revTPSS run on cubic perovskite SrNbO3 (Pm-3m) (remark: doubtful) finished: electronic DOS in a window of about ±0.2 eV centered on the Fermi energy = 0.245 states/eV per atom
PBE+U run on Li5Mn7O12 (C2) finished: V/N = 9.8 Å3/atom
r²SCAN run on Rb2Cr6O13 (C2/m) finished: magnetization M = 0.57 μ_B/atom
rVV10 run on W4S2Se3Te3 (P3m1) finished: V/N = 22.4 Å3/atom